Computed values

compound, case, functional, remark, formation energy in charge state +1 [eV], formation energy in charge state -1 [eV]
fluorine incorporated in place of oxygen in an amorphous In-Ga-O network (In-to-Ga ratio of 3 to 1), "at an O site originally bonded to Ga at 1.93 Å, Ga at 1.93 Å, In at 2.13 Å, Fermi level at the conduction band minimum, against ½F2 and ½O2", HSE06 (relaxed in HSE06), a learned potential made the glass; not checked against measurements; one site in one model, -1.35, 2.34